The As(Al) defect in α-Al2O3 (space group R-3c, no. 167) (net spin 0 μB at charge -2 and 1 μB at charge -3) was studied in HISS + one-dimensional multiphonon theory with HSE06 coupling (remark: one charge is never the lowest (negative U); the carrier changes its orbital on the way; such values missed their lab check badly, and real capture can be far faster), where its direct multiphonon-emission cross section for conduction-band electron capture at 300 K, q = -2 equals 6.6e-22 cm². The Zn(Si) defect in 3C-SiC (net spin 2 μB at charge 0 and 1 μB at charge -1) was studied in DD-r2SCAN + one-dimensional multiphonon theory with HSE06 coupling (remark: the carrier changes its orbital on the way; from an extrapolated curve; such values missed their lab check badly, and real capture can be far faster), where its direct multiphonon-emission cross section for conduction-band electron capture at 300 K, q = 0 equals 2.6e-22 cm². The N(O) defect in monoclinic ZrO2 (on the O site with 3 Zr neighbours at a mean 2.09 Å, net spin 1 μB at charge +2 and 0 μB at charge +1, in a metastable form at charge +2) was studied in HSE06 + one-dimensional multiphonon theory (remark: one charge is never the lowest (negative U); other routes probably dominate; such values missed their lab check badly, and real capture can be far faster), where its direct multiphonon-emission cross section for conduction-band electron capture at 300 K, q = +2 equals 1.1e-23 cm², its direct multiphonon-emission cross section for conduction-band electron capture at 150 K, q = +2 equals 1.4e-24 cm², its direct multiphonon-emission cross section for conduction-band electron capture at 450 K, q = +2 equals 1.6e-22 cm², its nonradiative electron capture coefficient at 300 K, direct multiphonon emission, for a center initially in charge state +2 equals 7e-17 cm³/s and its thermal activation energy of σn near 300 K, electron capture at q = +2 equals 0.14 eV. Within r2SCAN + one-dimensional multiphonon theory with HSE06 coupling, the Co(Al) defect in rhombohedral perovskite AlLaO3 (net spin 3 μB at charge -1 and 2 μB at charge -2) (remark: depends on where the coupling is taken; such values missed their lab check badly, and real capture can be far faster) is found to have a direct multiphonon-emission cross section for conduction-band electron capture at 300 K, q = -1 of 4.2e-19 cm². The Hg(Ti) defect in rutile TiO2 (space group P4_2/mnm, no. 136) (net spin 1 μB at charge +1 and 0 μB at charge 0) was studied in DD-r2SCAN + one-dimensional multiphonon theory with HSE06 coupling (remark: one charge is never the lowest (negative U); depends on the cell's size; the host also self-traps holes; from an extrapolated curve; other routes probably dominate; such values missed their lab check badly, and real capture can be far faster), where its direct MPE hole capture cross section at 300 K (initial charge 0) equals 2.4e-18 cm². Within DD-r2SCAN + one-dimensional multiphonon theory with HSE06 coupling, the N(i)-Fe(Ga) associate in wurtzite GaN (space group P6_3mc, no. 186) (net spin 4 μB at charge +2 and 3 μB at charge +1) (remark: may be a broken-symmetry spin state; other routes probably dominate; such values missed their lab check badly, and real capture can be far faster) is found to have a direct MPE hole capture cross section at 300 K (initial charge +1) of 9.5e-20 cm². Within DD-r2SCAN + one-dimensional multiphonon theory with HSE06 coupling, the Au(Zn) defect in zincite (ZnO) (net spin 1 μB at charge 0 and 0 μB at charge -1) (remark: such values missed their lab check badly, and real capture can be far faster) is found to have a direct multiphonon-emission cross section for conduction-band electron capture at 300 K, q = 0 of 6.8e-15 cm². The C(Si)-Bi(Si) associate in Si-I (net spin 0 μB at charge +1 and 1 μB at charge 0) was studied in HSE06 + one-dimensional multiphonon theory (remark: depends on where the coupling is taken; such values missed their lab check badly, and real capture can be far faster), where its direct MPE hole capture cross section at 300 K (initial charge 0) equals 2.3e-18 cm², its direct MPE hole capture cross section at 150 K (initial charge 0) equals 3.9e-19 cm², its direct MPE hole capture cross section at 450 K (initial charge 0) equals 5.5e-18 cm², its direct multiphonon rate coefficient for hole capture at T = 300 K into the defect with initial charge q = 0 equals 3.6e-11 cm³/s and its activation energy of the hole capture cross section near 300 K for charge state 0 equals 0.06 eV. Within DD-r2SCAN + one-dimensional multiphonon theory with HSE06 coupling, the H(i)-Sc(Hf) associate in ZrHfO4 (space group Pc, no. 7) (net spin 0 μB at charge 0 and 1 μB at charge -1) (remark: one charge is never the lowest (negative U); from an extrapolated curve; such values missed their lab check badly, and real capture can be far faster) is found to have a direct multiphonon-emission cross section for conduction-band electron capture at 300 K, q = 0 of 7.4e-15 cm². C on Si's site next to Ge on Si's site in beta-Si3N4 (space group P63/m) (net spin 0 μB at charge 0 and 1 μB at charge -1, in a metastable form at charge 0) was studied in HSE06 + one-dimensional multiphonon theory (remark: from an extrapolated curve; such values missed their lab check badly, and real capture can be far faster), where its direct multiphonon-emission cross section for conduction-band electron capture at 300 K, q = 0 equals 2.7e-15 cm², its direct multiphonon-emission cross section for conduction-band electron capture at 150 K, q = 0 equals 3.5e-15 cm², its direct multiphonon-emission cross section for conduction-band electron capture at 450 K, q = 0 equals 2.5e-15 cm², its nonradiative electron capture coefficient at 300 K, direct multiphonon emission, for a center initially in charge state 0 equals 3.8e-08 cm³/s and its thermal activation energy of σn near 300 K, electron capture at q = 0 equals -0.01 eV. Within HISS + one-dimensional multiphonon theory with HSE06 coupling, the Vac(O)-C(O) associate in monoclinic HfO2 (on the O site with 4 Hf neighbours at a mean 2.20 Å and the O site with 4 Hf neighbours at a mean 2.20 Å, net spin 1 μB at charge -1 and 0 μB at charge -2, in a metastable form at charge -1) (remark: such values missed their lab check badly, and real capture can be far faster) is found to have a direct multiphonon-emission cross section for conduction-band electron capture at 300 K, q = -1 of 1.2e-17 cm². Within HSE06 + one-dimensional multiphonon theory, the N(O) defect in ZrSiO4 (space group I4_1/amd, no. 141) (net spin 1 μB at charge 0 and 0 μB at charge -1) (remark: from an extrapolated curve; other routes probably dominate; such values missed their lab check badly, and real capture can be far faster) is found to have a direct MPE hole capture cross section at 300 K (initial charge -1) of 2.8e-16 cm², a direct MPE hole capture cross section at 150 K (initial charge -1) of 2.1e-16 cm², a direct MPE hole capture cross section at 450 K (initial charge -1) of 5.4e-16 cm², a direct multiphonon rate coefficient for hole capture at T = 300 K into the defect with initial charge q = -1 of 1.7e-09 cm³/s and an activation energy of the hole capture cross section near 300 K for charge state -1 of 0.03 eV. The Au(Ge) defect in rutile GeO2 (net spin 1 μB at charge 0 and 2 μB at charge -1) was studied in r2SCAN + one-dimensional multiphonon theory with HSE06 coupling (remark: from an extrapolated curve; other routes probably dominate; such values missed their lab check badly, and real capture can be far faster), where its direct MPE hole capture cross section at 300 K (initial charge -1) equals 1.7e-23 cm². The Au(Ga) defect in beta-Ga2O3 (space group C2/m, no. 12) (on the Ga site with 6 O neighbours at a mean 2.00 Å, net spin 1 μB at charge +1 and 0 μB at charge 0) was studied in r2SCAN + one-dimensional multiphonon theory with HSE06 coupling (remark: the host also self-traps holes; from an extrapolated curve; depends on where the coupling is taken; such values missed their lab check badly, and real capture can be far faster), where its direct MPE hole capture cross section at 300 K (initial charge 0) equals 2.8e-15 cm². The P(Si)-C(O) associate in α-quartz SiO2 (space group P3_221, no. 154) (net spin 1 μB at charge 0 and 0 μB at charge -1) was studied in HISS + one-dimensional multiphonon theory with HSE06 coupling (remark: depends on where the coupling is taken; such values missed their lab check badly, and real capture can be far faster), where its direct multiphonon-emission cross section for conduction-band electron capture at 300 K, q = 0 equals 2.4e-20 cm². Ag on In's site in bixbyite In2O3 (space group Ia-3) (on the In site with 6 O neighbours at a mean 2.19 Å, net spin 0 μB at charge 0 and 1 μB at charge -1) was studied in DD-r2SCAN + one-dimensional multiphonon theory with HSE06 coupling (remark: depends on where the coupling is taken; such values missed their lab check badly, and real capture can be far faster), where its direct multiphonon-emission cross section for conduction-band electron capture at 300 K, q = 0 equals 4.9e-19 cm².